Simulation summary

mBJ gives YAl2N3 (space group C2/c) a hole effective mass (harmonic mean over directions) of 0.655 m_0. DFT-PBE predicts that ZrGeO4 (space group P-4m2) (remark: doubtful) has a hole effective mass (harmonic mean over directions) of 1.526 m_0. DFT (LDA) predicts that Mg3Al2N4 (space group C2/c) (+1% biaxial strain in the (100) plane) (remark: doubtful) has a hole effective mass (harmonic mean over directions) of 0.744 m_0. GLLB-SC gives Ga2PAs (space group Pm) (-1.2% biaxial strain in the (010) plane) a hole effective mass (harmonic mean over directions) of 0.212 m_0.